{"compound": "a-Si3N4 with 4.3 NH2/nm² and 4.3 NH/nm²", "system": "bis(ethylcyclopentadienyl)ruthenium adsorbed on a full inhibitor layer of benzoic acid (bound by PhCOOH + NH2* → C7H5O2* + NH3; 4.3 per nm²), 1.16 nm² periodic slab model", "method": "transition-state theory on optB88-vdW//r²SCAN+rVV10", "remark": "not checked against measurements; one patch of a glass that a learned potential made; the slab has a lower form; with estimated vibrations", "Arrhenius activation energy of molecular desorption (250 °C) [eV]": 0.81, "log10 of the rate constant of molecular desorption in s⁻¹ (150 °C)": 8.6, "log10 of the rate constant of molecular desorption in s⁻¹ (250 °C)": 10.4, "log10 of the rate constant of molecular desorption in s⁻¹ (350 °C)": 11.7}
{"compound": "Mo(PF3)6 adsorbed on Si-terminated Mo3Si(110)", "method": "RPBE//rev-vdW-DF2", "remark": "the same calculation in rev-vdW-DF2 missed its lab check", "adsorption energy (negative if bound) [eV]": 0.36, "formation energy (against Mo(s), HF(g), PH3(g) and H2(g)) [eV]": -7.58}
{"compound": "WCl5 on unpassivated, bare Mo(110)", "system": "coverage 0.89 per nm², reacted: split into WCl (on Mo) and 4 × Cl (on Mo), 4 W-Cl bonds opened", "method": "vdW-DF2", "remark": "the same calculation in r2SCAN+rVV10 missed its lab check; other products may be lower", "reactive adsorption energy from the gas (negative if exothermic) [eV]": -6.34}
{"compound": "α-cristobalite SiO2(101) with 4.9 single silanols per nm²", "system": "O atom (in Cl3H2HfO3Zr; bonded to H, Zr and Hf) of the adsorbed product of the step Zr-O-H* + HfCl4 → Zr-O-HfCl3* + HCl (earlier: ZrCl4 binds at O-H and loses Cl as HCl, then H2O replaces the grafted group's Cl with OH, releasing HCl (three times)), coverage 0.61 per nm²", "method": "PBEsol ΔSCF on r²SCAN+rVV10 geometries", "remark": "its lab check passed, but had no case like this; the product may have lower forms", "core-level O 1s binding energy (from the vacuum level of the adsorbate-free surface, calibrated to one measured line) [eV]": 538.45, "core-level O 1s binding-energy shift (relative to the substrate's own line) [eV]": 0.51}
{"compound": "amorphous HfO2 surface bearing 6.7 OH groups per nm²", "system": "reaction Ta(NMe2)5 → Ta(NMe2)4* + NMe2* (with one of the surface's OH pulled off it and onto the Ta, so that the unit has no bond to the surface; Ta(NMe2)5 = pentakis(dimethylamido)tantalum), 1.19 nm² periodic slab model", "method": "optB88-vdW//r²SCAN+rVV10", "remark": "not checked against measurements; a product has no bond to the surface, and might desorb; one patch of a glass that a learned potential made", "reaction energy (from the separated reactants to the adsorbed products) [eV]": -1.11}
{"compound": "the reaction Rh(CH2CHCH2)* + H* → Rh* + CH3CHCH2* on Al/Rh-terminated RhAl(110)", "method": "r²SCAN+rVV10//rev-vdW-DF2", "remark": "the same calculation in rev-vdW-DF2 missed its lab check; the saddle is only one stage's, and another may be higher; DFT didn't follow the whole path", "activation barrier from the separately adsorbed reactants [eV]": 0.78}
{"compound": "N_O in amorphous Ga-Zn oxide (Ga:Zn = 1:1)", "system": "O site originally coordinated by two Ga at 1.84 and 1.89 Å and one Zn at 1.91 Å", "method": "HISS", "remark": "a learned potential made the glass; not checked against measurements, and a related check on crystals missed; a single hole may be bound too weakly; one site in one model", "effective correlation energy U [eV]": 0.68}
{"compound": "amorphous Al2O3 surface bearing 7.2 OH groups per nm²", "system": "reaction Ru(C6H6)(chd) → Ru(C6H6)* + chd (with further changes of bonds; Ru(C6H6)(chd) = (benzene)(1,3-cyclohexadiene)ruthenium), 1.11 nm² periodic slab model", "method": "HSE06-D3(BJ)//r²SCAN+rVV10", "remark": "r2SCAN+rVV10 missed its lab check on barriers; a lower path may exist; crowded by its periodic images; includes a surface proton's move; one patch of a glass that a learned potential made; other bonds change too; the slab has a lower form", "activation barrier (from the adsorbed state) [eV]": 2.40}
{"compound": "sp²-hybridized amorphous BN", "system": "one NH3 molecule, site of lowest insertion energy in one supercell, nearest atom of the unperturbed glass 1.93 Å from its center, tightest contact N–B 1.58 Å", "method": "PBE0-D3(BJ) on r²SCAN+rVV10 geometries", "remark": "not checked against measurements; the glass is a bond-switching model; bonds of the glass change; for the intact gas, which may also react with the glass", "solution energy (from the free gas, negative if bound) [eV]": -1.37}
{"compound": "In-Ga-Zn oxide (amorphous, 1:2:1 metal atomic ratio)", "system": "Ga atom (bonded to 4 O; to 5 O without the defect; 2.38 Å from the defect) at an O vacancy (charge 0; the missing O was bonded to 3 Ga; nearest metals Ga at 1.6 Å, Ga at 1.8 Å, Ga at 2.4 Å, Zn at 2.7 Å and Ga at 3.5 Å)", "method": "r2SCAN", "remark": "not checked against measurements; a learned potential made the glass; with the core hole its sign may differ", "initial-state Ga 1s binding-energy shift (relative to its element's mean in the defect-free film) [eV]": -0.04, "initial-state Ga 1s binding-energy shift (relative to the same atom without the defect) [eV]": 0.16}
{"compound": "Si migration along the Σ9 (221)[1-10] symmetrical tilt grain boundary in fcc Cu", "method": "RPBE", "remark": "the same calculation in r2SCAN missed its lab check", "activation energy including any defect formation (along [1-10]) [eV]": 0.94, "activation energy including any defect formation (along [11-4]) [eV]": 1.23, "activation energy in the easiest direction minus the bulk's [eV]": -0.62, "activation energy in the easiest direction minus the bulk's, plus the segregation energy [eV]": -0.82}
{"compound": "RuCp2 adsorbed on hydroxylated anatase TiO2(001), with 4.7 terminal OH per nm²", "system": "coverage 0.78 per nm², intact", "method": "RPA+rSE@PBEsol//r²SCAN+rVV10", "remark": "not checked against measurements; the real surface's reconstruction is left out", "adsorption energy (negative if bound) [eV]": -0.83}
{"compound": "rhombohedral LaAlO3", "space_group": "R-3c", "system": "interstitial Na, with the pure elements as reservoirs", "method": "rev-vdW-DF2 with HSE06 band edges", "remark": "a lower state may be missing; not checked against measurements", "formation energy with Fermi level in mid gap [eV]": 4.61, "most stable charge with Fermi level in mid gap [e]": 1}
{"compound": "amorphous Si2N2O (1.7 NH2/nm², 3.4 OH/nm², 3.4 NH/nm²)", "system": "reaction O-H* + Hf(NEtMe)4 → O-Hf(NEtMe)3* + HNEtMe (Hf(NEtMe)4 = tetrakis(ethylmethylamido)hafnium), 1.18 nm² periodic slab model", "method": "ωB97M-V//r²SCAN+rVV10", "remark": "not checked against measurements; its edge-sharing tetrahedra may be unusually reactive; one patch of a glass that a learned potential made; the slab has a lower form", "reaction energy (from the separated reactants to the adsorbed products) [eV]": -2.50, "reaction energy (from the separated reactants to the separated products) [eV]": -1.60, "reaction energy (from the separated reactants to the separated products, with the surface annealed) [eV]": -1.75, "desorption energy of the gaseous product [eV]": 0.90}
{"compound": "polar o-HfO2 with 3.12% of the cations replaced by Mg and 1.56% of the O sites left vacant as compensation", "system": "(111)-oriented film at -1% epitaxial strain, biaxial, one Hf31MgO63 special quasirandom structure, uniform switching through the t-phase", "method": "HSE06 on r²SCAN+rVV10 geometries", "calculated band gap (at the transition state) [eV]": 5.85}
{"compound": "Pd(111) with one Pd atom 2.3 Å below the surface replaced by In", "method": "BEEF-vdW on rescaled rev-vdW-DF2 geometries", "remark": "the same calculation in rev-vdW-DF2 missed its lab check on pure metals", "substitution energy (In taken from gaseous InH3 minus 3/2 H2, Pd returned to solid Pd) [eV]": -4.14, "segregation energy (from the like site 4.5 Å deep, negative if this site is favored) [eV]": -0.14}
{"compound": "a-InGaZnO4 obtained at a quenching rate of 270 K ps⁻¹", "system": "In atom (neighbours O at 2.10, 2.13, 2.14, 2.15 and 2.17 Å; nearest metal In at 3.19 Å), defect-free quenched configuration #1", "method": "LAK ΔSCF on r²SCAN geometries", "remark": "not checked against measurements; a learned potential made the glass", "core-level In 3d binding-energy shift (relative to its element's mean in the defect-free film) [eV]": -0.02}
{"compound": "tungsten disilicide", "space_group": "I4/mmm, #139", "system": "freestanding 1.19-nm-thick (101)-oriented thin film, atomic layers: 12, termination: Si on W (both faces), unrelaxed first interlayer spacing: 0.99 Å, temperature: 300 K, current direction: [010]", "method": "r2SCAN", "remark": "not checked against measurements", "ballistic conductance per width (Fermi level shifted by -0.2 eV) [G₀/nm]": 9.08, "ballistic conductance per width (Fermi level shifted by -0.1 eV) [G₀/nm]": 8.37, "ballistic conductance per width (Fermi level shifted by +0.1 eV) [G₀/nm]": 6.77, "ballistic conductance per width (Fermi level shifted by +0.2 eV) [G₀/nm]": 5.39}
{"compound": "carbon", "space_group": "Fd-3m, #227", "system": "As_C defect, charge 0, spin 1/2, about C3v symmetry, nucleus: As with 4 C at 1.77 to 1.79 Å, part of the defect and with the most spin", "method": "HSE06", "remark": "the cell is far too small for this state", "quadrupole coupling eQVzz/h of ⁷⁵As [MHz]": -26.2, "field-gradient asymmetry η": 0.00, "net spin on the atom (in its Voronoi cell) [electrons]": 0.082, "net s spin on the atom (in its PAW sphere) [electrons]": 0.001, "net p spin on the atom (in its PAW sphere) [electrons]": 0.037, "net d spin on the atom (in its PAW sphere) [electrons]": 0.023}
{"compound": "the reaction CH3I* → CH3* + I* on Si-terminated hexagonal MoSi2(10-11)", "method": "harmonic transition-state theory on r²SCAN+rVV10//rev-vdW-DF2", "remark": "the same calculation in rev-vdW-DF2 missed its lab check on barriers", "log10 of the forward rate constant in s⁻¹ (200 °C)": 5.1, "log10 of the forward rate constant in s⁻¹ (300 °C)": 6.3, "log10 of the forward rate constant in s⁻¹ (400 °C)": 7.1, "log10 of the reaction probability per collision from the gas (300 °C)": -4.4}
{"compound": "gallium zinc oxide (amorphous, 5 Ga per 1 Zn)", "system": "H atom (neighbours Ga at 1.65 Å (which has 3 O), Ga at 1.97 Å (4 O); nearest O at 2.53 and 2.53 Å) at an O vacancy holding one H (charge 0; as H on metal; the missing O was bonded to 2 Ga and 1 Zn; nearest metals Ga at 1.8 Å, Zn at 2.0 Å, Ga at 2.2 Å, Ga at 2.6 Å and Ga at 2.8 Å)", "method": "r2SCAN", "remark": "not checked against measurements; a learned potential made the glass; this form is never the stable one in HSE06", "isotropic ¹H hyperfine coupling [MHz]": 125, "principal ¹H hyperfine value (smallest in size) [MHz]": 120, "principal ¹H hyperfine value (middle in size) [MHz]": 123, "principal ¹H hyperfine value (largest in size) [MHz]": 132}
{"compound": "(2×1)-reconstructed Si(100) surface with each dimer atom capped by a single H", "system": "band of the bend of CH bonded to two C and Ru (mixed with the C-C stretch of CH bonded to two C and Ru; the 4th highest in wavenumber of 6 such; 2 modes per cell) at the reacting site after the step Si-H* + RuCp2 → Si-Ru(C5H5)* + CpH, slab model with a cell area of 1.2 nm²", "method": "rev-vdW-DF2", "remark": "not checked against measurements; the product may have lower forms", "infrared intensity (per cell, field normal to the surface) [km/mol]": 2.9}
{"compound": "an isolated pair of neutral P and Zn atoms", "system": "lowest electronic state found, spin-unrestricted", "method": "scalar-relativistic r²SCAN", "net number of unpaired spins (0.2 Å apart)": 1, "net number of unpaired spins (0.25 Å apart)": 1, "net number of unpaired spins (0.3 Å apart)": 1, "net number of unpaired spins (0.35 Å apart)": 1, "net number of unpaired spins (0.4 Å apart)": 1, "net number of unpaired spins (0.45 Å apart)": 1}
{"compound": "gaseous CF3OCHF2⁺", "system": "doublet, cation of: difluoromethyl trifluoromethyl ether", "method": "ωB97X-D3(BJ)", "remark": "the ion is at best metastable", "shortest C-F bond length [Å]": 1.286, "longest C-F bond length [Å]": 1.306, "C-H bond length [Å]": 1.145, "shortest C-O bond length [Å]": 1.407, "longest C-O bond length [Å]": 1.598}